| compound | case | method | remark | result |
|---|---|---|---|---|
| CH2CCHC adsorbed on Ru(0001) with an O precoverage of 9.8 nm⁻² | surface cell area 1.02 nm² | rev-vdW-DF2 | this method missed its lab check on clean surfaces; the layer rearranges into a higher form than its reference, and a lower one may exist | E_f (vs. CH4(g), H2(g)) 4.88 eV; E_ads − E_ads(clean surface), positive if weaker 1.54 eV |
| OH adsorbed on Mo(111) | - | optB88-vdW//rev-vdW-DF2 | the same calculation in rev-vdW-DF2 missed its lab check | E_f (vs. H2O(g), H2(g)) -1.34 eV |
| Cl occupying the oxygen site in a-InGaZnO4 cooled from the melt at 3 K/ps | original site bonds O–Ga 1.87 Å, O–Zn 2.06 Å, O–In 2.12 Å, E_F = E_CBM, chemical potentials from ½Cl2 and ½O2 | r²SCAN | a learned potential made the glass; not checked against measurements; one site in one model; in a larger cell the conduction band may take its electrons | charged-state formation energy (q = -1) 2.76 eV |